* substitutional Cu on the Ta site in amorphous TaC, averaged over the different sites: RPBE on r2SCAN geometries (remark: not checked against measurements; a learned potential made the glass; only 1 site gave a value; sites were chosen for an easy hop of the host's atom) hopping barrier to a neighbouring vacant Ta site 1.02 eV
* CH₂CHCC/PtSi(011), Si-terminated, axes b < a < c: rev-vdW-DF2 (remark: the surface itself rearranges) shortest C–Si bond length between adsorbate and surface 1.84 Å, length of the longest C-C bond within the adsorbed species 1.56 Å, carbon–hydrogen bond length in the adsorbate 1.10 Å
* amorphous In-Ga oxide (In:Ga = 3:1), O atom (bonded to 2 In and 2 Ga; 3.43 Å from the defect) at interstitial H (charge -1; as a hydroxyl; nearest metals In at 2.6 Å, In at 2.7 Å, In at 2.8 Å, In at 2.9 Å and In at 3.1 Å): r²SCAN (remark: not checked against measurements; a learned potential made the glass; it may ionize in a larger cell; metals trap two of the electrons, and in HSE06 such forms are almost never as stable as charge +1; without the cell's charged background, about 0.2 eV higher per unit of positive charge; with the core hole its sign may differ) initial-state O 1s core-level binding energy shift relative to the O average in the defect-free film 0.38 eV, defect-induced initial-state shift in the O 1s binding energy of the same atom 0.16 eV
* hydrogen interstitial near the heterointerface of an amorphous HfO₂ film on amorphous Al₂O₃, z = 0.8 Å into a-Al₂O₃ (z = 0 at interface 2), nearest bonded atoms 1 O at q = +1 and 2 Hf at q = -1: r²SCAN (remark: one site in one model; a metastable level in HSE06; the H stays a proton, with its electrons on the stack's own atoms; not converged with the cell's size; a charge may be bound only by the small cell; the same calculation in HSE06 missed its lab check) trap energy ET − EV for the 0/-1 transition, with respect to the a-HfO₂ valence band 0.96 eV
* amorphous Ta2O5 with 4.7 OH per nm², reaction MoCl5 → MoCl4* + Cl* at a full inhibitor layer of (dimethylamino)trimethylsilane (bound by SiMe3(NMe2) + H* → SiC3H9* + C2H7N; 3.9 per nm²), less one molecule per cell,, 1.27 nm² cell: optB88-vdW//r2SCAN+rVV10 (remark: not checked against measurements; a product has no bond to the surface, and might desorb; one patch of a glass that a learned potential made; the slab has a lower form) final-state energy with products adsorbed, relative to reactants at infinite separation -1.23 eV
* bare Cu(111), tricarbonyl(trimethylenemethane)ruthenium adsorbed on a full inhibitor layer of pyridine (bound by pyridine → C5H4N* + ½ H2; 4.7 per nm²), less one molecule per cell,, 1.48 nm² cell: optB88-vdW//r2SCAN+rVV10 (remark: not checked against measurements) molecular adsorption energy (negative if bound) -0.75 eV
* cleavage of the Si–Si bond in the Si cluster model Si(OH)F₂-SiH₃ by aqueous HF₂⁻, 3 extra explicit H2O, [etchant] = 1 M, associative pathway: LC-ωPBE-D3(BJ)/SMD//B3LYP-D4 (remark: this method missed its lab check; the change with temperature is unreliable) log10(k_Eyring/s⁻¹) per bond at 80 °C with 1 mol/L etchant -0.2
* amorphous-phase InGaZnO₄, Zn atom (bonded to 4 O; 2.96 Å from the defect) at an O vacancy holding one H (charge -1; as H on metal; the missing O was bonded to 1 Ga and 2 Zn; nearest metals Ga at 1.8 Å, Zn at 2.1 Å, In at 2.5 Å, Zn at 3.0 Å and Zn at 3.4 Å): r²SCAN (remark: such values missed their lab check; a learned potential made the glass; metals trap two of the electrons, and in HSE06 such forms are almost never as stable as charge +1; includes a lasting rearrangement of the glass) electric quadrupole interaction constant C_Q(⁶⁷Zn) 31.7 MHz, asymmetry parameter of the nuclear quadrupole interaction 0.76
* the reaction CH3CH2C* → CH3CHC* + H* on Si-terminated NiSi2(111): harmonic transition-state theory on r2SCAN+rVV10//rev-vdW-DF2 (remark: the same calculation in rev-vdW-DF2 missed its lab check on barriers) log10 of the forward rate constant in s⁻¹ at 200 °C 6.2, log10 of the forward rate constant in s⁻¹ at 300 °C 7.4, log10 of the forward rate constant in s⁻¹ at 400 °C 8.3, log10 of the backward rate constant in site⁻¹ s⁻¹ at 300 °C and unit coverages 5.1
* Cl on O's site in amorphous Ga-Zn oxide (Ga:Zn = 1:2), at an O site originally bonded to Ga at 1.89 Å, Zn at 1.96 Å, Zn at 2.01 Å, Zn at 2.02 Å, Fermi level at the conduction band minimum, against ½Cl2 and ½O2: HSE06 (remark: a learned potential made the glass; not checked against measurements; one site in one model) E_f (q = +1) 1.74 eV
* 4H-SiC [P63mc], Ti on Si's site next to interstitial C, 4H polytype, charge 0, Cs symmetry, local vibrational mode: the 2nd highest of 3, an asymmetric Si-C-Ti stretch: r²SCAN (remark: may lie within the host's longitudinal optical band) fractional contribution of the defect's carbon atom to the kinetic energy of the mode 0.46, fractional contribution to the mode kinetic energy from one C neighbor 1.34 Å from the defect's C 0.23, fractional contribution to the mode kinetic energy from a Si neighbour 1.73 Å away from the C of the defect 0.18, polar angle θ of the displacement relative to c (defect C) 21 °
* gas-phase reaction Co(MeCp)2 + H2 → Co(MeCp)H + MeCpH: PBE0-D3(BJ) (remark: a ground state's spin is unsure) absolute wavenumber of the transition state's imaginary normal mode 1122 1/cm, rTS(H-H, breaking) 1.209 Å, TS Co-C bond distance (cleaving bond) 2.557 Å, d(C-H) of the forming bond in the transition state 1.391 Å, d(Co-H) of the forming bond in the transition state 1.512 Å
* initially bare AlN(10-10), after adsorbing 4.3 H per nm², 0.93 nm² cell: r2SCAN+rVV10 mean Bader charge before modification of surface Al bonded to 1 H of the added atoms 2.43 e, mean QTAIM (Bader) atomic charge of surface Al in the modified surface, 1 added H attached 2.45 e, pre-modification average Al–N back-bond distance (bonds that remain unbroken) at surface Al sites that bind 1 added H 1.810 Å, mean bond distance from surface Al carrying 1 added H to its back-bonded N neighbours, intact bonds, after modification 1.896 Å
* interstitial O in amorphous In-Ga oxide (In:Ga = 1:5), at a site where it rests at charge 0 as a peroxide ion, with O bonded to Ga at 1.94 Å, Ga at 1.95 Å, and O bonded to Ga at 1.94 Å, Fermi level at the conduction band minimum, against ½O2: HISS (remark: a learned potential made the glass; not checked against measurements, and a related check on crystals missed; one site in one model; includes a lasting rearrangement of the glass) E_f (q = -2) -2.03 eV
* bare Mo(110) slab, surface Mo atom (bonded to 10 Mo, and to C of the adsorbate; level with the adsorbate-free surface's top heavy atom; one of 3 alike) beside the adsorbed product of the step AlMe3 → AlMe2* + Me*, adsorbate coverage of 0.89 per nm²: PBEsol ΔSCF on r2SCAN+rVV10 geometries (remark: its lab check passed, but had no case like this; the product may have lower forms) Mo 3d5/2 core-level binding energy (CLBE, Fermi-level reference, aligned to one measured peak) 227.71 eV, EB(Mo 3d5/2) − EB(substrate Mo 3d5/2) -0.18 eV
* Nb [Im3̄m], substrate-free layer, 0.67 nm thick, parallel to the (111) plane, 7 ML thick: RPBE on rescaled r2SCAN geometries (remark: functionals differ widely on its moments) DOS at EF 1.16 states/(eV atom)
* ZnO (P63mc) with Ga on 1.39% of the Zn sites (5.9×10²⁰ cm⁻³), periodic array of neutral dopants, at the undoped r2SCAN lattice, no spin-orbit coupling: LAK on r2SCAN geometries (remark: not checked against measurements) Fermi-surface band velocity as a fraction of the undoped band's, corrected for folding by the dopant superlattice 1, Fermi-surface spectral weight of the unfolded band 99 %, gallium admixture in the band at the Fermi energy 1.2 %, Fermi-surface band character from the original atom on the dopant site, before substitution 0.7 %
* free pair of neutral sodium and palladium atoms, lowest-energy state found, classical scattering from the repulsive branch, as a function of c.m. collision energy: scalar-relativistic CCSD(T) (remark: not checked against measurements; less sure, as one determinant describes the pair poorly) σMT(E = 300 eV) 2.02 Å², σMT(E = 1000 eV) 1.00 Å², σMT(E = 3000 eV) 0.474 Å²
* substrate-free HfO₂ film with a thickness of 8 cation layers, cut parallel to the (101) plane of the polar Pca21 crystal, polar axis along c, under -1.5% biaxial strain, clean surfaces labeled by the as-cut polarization: r2SCAN+rVV10 (remark: not checked against measurements; the film left that phase as it relaxed, and what it became depends on the search) mean Bader charge of the cations in cation layer 1 from the face the polarization points toward 2.59 e, mean Bader charge of the cations in cation layer 2 from the face the polarization points toward 2.64 e, mean Bader charge of the cations in cation layer 3 from the face the polarization points toward 2.66 e, mean Bader charge of the cations in cation layer 4 from the face the polarization points toward 2.66 e, mean Bader charge of the cations in cation layer 5 from the face the polarization points toward 2.66 e, mean Bader charge of the cations in cation layer 6 from the face the polarization points toward 2.66 e
* Cu native-oxide surrogate, Cu₂O(100) with 5.6 bridging OH per square nanometer, tetrakis(dimethylamido)hafnium adsorbed on a full inhibitor layer of bis(dimethylamino)dimethylsilane (bound by SiMe2(NMe2)2 + H* → SiC4H12N* + C2H7N; 1.4 per nm²), less one molecule per cell,, surface cell area 1.43 nm²: transition-state theory on rev-vdW-DF2//r2SCAN+rVV10 (remark: not checked against measurements; with estimated vibrations) Arrhenius activation energy Ea,des for desorption of the intact molecule, T = 250 °C 1.10 eV, log10 of the rate constant for non-dissociative desorption in s⁻¹ at 150 °C 9.2, log10 of the rate constant for non-dissociative desorption in s⁻¹ at 250 °C 11.7
* gaseous RuBr2: PBE0-D3(BJ) (remark: spin-orbit coupling is treated only roughly) energy of the broken-symmetry triplet relative to the quintet 77.8 kJ/mol
* ytterbium-doped Hf₀.₅Zr₀.₅O₂ in the polar Pca2_1 phase, Yb on 18.8% of cation sites with compensating V_O on 4.69% of O sites, cell and ions relaxed to zero stress, single Hf₁₃Zr₁₃Yb₆O₆₁ SQS cell, single-domain state, 1 along the long axis, 3 along P measured from the fluorite phase: r²SCAN (remark: not checked against measurements; the polar phase is strongly distorted) 33 component of the piezoelectric stress tensor e -0.35 C/m², 31 component of the piezoelectric stress tensor e -0.06 C/m², 32 component of the piezoelectric stress tensor e -0.64 C/m², 15 component of the piezoelectric stress tensor e 0.19 C/m², 24 component of the piezoelectric stress tensor e 0.76 C/m²
* low quartz (SiO₂), vanadium-for-Si substitution, charge -1, spin 1, about C2 symmetry, nucleus: O with 2 Si at 1.60 to 1.63 Å, 3.56 Å from the atom with the most spin, mean of 4 alike: HSE06 ¹⁷O hyperfine coupling (Axx + Ayy + Azz)/3 -0.34 MHz, anisotropic ¹⁷O hyperfine coupling constant b (A∥ = a + 2b) -0.23 MHz, ¹⁷O CQ -5.42 MHz, nuclear quadrupole coupling asymmetry η 0.21, ∫(ρ↑ − ρ↓) dV over the atom's Voronoi cell 0.000 electrons
* the gas-phase dissociation AlH3(NEtMe2) → AlH3 + NEtMe2: B2GP-PLYP-D3(BJ)//ωB97X-D3(BJ) (remark: not checked against measurements) BDE(0 K) 1.35 eV
* gaseous [Al(NMe2)3]2, name: tris(dimethylamido)aluminium dimer: ωB97X-D3(BJ) min. signed Hirshfeld charge on one Al atom 0.48 e, most positive stockholder (Hirshfeld) charge of any Al atom 0.49 e, least positive Hirshfeld partial charge on a dimethylamido (NMe2) ligand -0.25 e, maximum Hirshfeld charge among the dimethylamido ligands -0.01 e
* Ir(111) with one fcc-bound O atom per four top-layer Ir atoms (2×2 periodicity), C atom (bonded to 3 H and N; C-N 1.45 Å; one of 2 alike) of intact adsorbed Ta(NMe2)5, adsorbate coverage of 0.98 per nm²: r2SCAN ΔSCF on r2SCAN+rVV10 geometries (remark: not checked against measurements; at best metastable, as a reacted form is lower) C 1s core-level shift (CLS) referenced to C bonded to 3 H and N in a free Ta(NMe2)5 molecule, with the adsorbate-free substrate's work function added -0.08 eV, initial-state part of the C 1s shift (relative to C bonded to 3 H and N in gaseous Ta(NMe2)5, after adding the adsorbate-free surface's work function) 1.58 eV, final-state (screening) part of the C 1s shift (relative to C bonded to 3 H and N in gaseous Ta(NMe2)5, after adding the adsorbate-free surface's work function) -1.66 eV
* the reaction 2 RuAl(s) + Al(CH3CH(CH2)CH3)3(g) → Ru2Al3(s) + 21/4 C(s) + 27/4 CH4(g): RPBE//rev-vdW-DF2 (remark: this method missed its lab check, putting depositions too far uphill) reaction energy without zero-point or thermal corrections -3.77 eV, reaction Gibbs energy at 200 °C with all gaseous species at partial pressures of 1 bar -7.59 eV, reaction Gibbs energy at 300 °C with all gaseous species at partial pressures of 1 bar -8.30 eV, reaction Gibbs energy at 400 °C with all gaseous species at partial pressures of 1 bar -8.98 eV
* single Rh adatom at an Ag-substituted A-type step of Rh(111), with every second edge atom replaced by Ag: PBEsol (remark: the adatom is metastable, as it's lower once it enters or rearranges the surface; the added element's arrangement is assumed) total-energy difference, adatom at the base of the step minus adatom on the terrace -1.076 eV
* InGaZnO4 (R3m) with Y on 25% of the Ga sites (3.1×10²¹ cm⁻³), crystal with Ga and Zn in separate layers, periodic array of neutral dopants, at the undoped r2SCAN lattice, no spin-orbit coupling: LAK on r2SCAN geometries (remark: the same calculation in HSE06 missed its lab check) calculated doped-minus-undoped band gap difference using the host-like band edges 0.182 eV
* (001)-(2×1) surface of Si₀.₅Ge₀.₅ strained to silicon (−2.0%), hydrogen-terminated away from the reaction site, reaction Ge2H6(g) → GeH3* + GeH3* (dissociative adsorption) at the two atoms of one dimer (bare Ge and bare Ge), 2.36 nm² supercell: HSE06-D3(BJ)//r2SCAN+rVV10 (remark: r2SCAN+rVV10 missed its lab check on barriers; one random arrangement of the alloy) activation barrier relative to the adsorbed state 1.01 eV, ΔE‡ measured from the infinitely separated reactants 0.32 eV, energetic span of the reaction path (largest rise from any state to a later one) 1.01 eV
* amorphous In-Ga-Zn oxide (In:Ga:Zn = 2:3:1), Ga atom (bonded to 4 O; 3.42 Å from the defect) at an O vacancy holding one H (charge +1; as H on metal; the missing O was bonded to 1 In and 2 Ga; nearest metals Ga at 1.8 Å, In at 2.2 Å, Ga at 2.9 Å, Ga at 3.4 Å and Ga at 3.6 Å): HSE06 on r2SCAN geometries (remark: such values missed their lab check; a learned potential made the glass; includes a lasting rearrangement of the glass) C_Q (e²qQ/h) of ⁷¹Ga 12.3 MHz
* TiN(111), with a full layer of O in the places of the next N, and H on one O in three, MoF6 adsorbed, 0.93 nm² cell: r2SCAN+rVV10 (remark: includes a rearrangement of the surface) d(F_ads–Ti_surf), shortest 2.01 Å, d(F_ads–H_surf), shortest 1.77 Å, Δd_max(Mo–F)/d0 upon adsorption 16 %, net molecular charge in the adsorbed state (Bader partitioning) -1.41 e